According to PBEsol, a 2D sheet of Ta$_3$WS$_8$ (tantalum tungsten sulfide) (remark: doubtful: it includes the strain energy of another functional's geometry) has a formation energy of -1.1 eV per atom.

At the PBEsol level, ordered Sc$_{0.5}$Al$_{0.5}$N (space group R-3m) shows a volume of 10 Å³ per atom.

According to PBE, the ordered InP$_{0.5}$Sb$_{0.5}$ (11-20) surface (space group R3m) (6.7 Å film) has a surface energy of 0.4 J/m².

According to PBE0, a neutral aluminum-on-gallium antisite defect (AlGa) in ordered Sc$_{0.5}$Al$_{0.25}$Ga$_{0.25}$N (space group P4/mmm) (32-atom cell) has a computed widest gap near the Fermi level of 2.198 eV and a computed gap between filled and empty levels of 2.198 eV.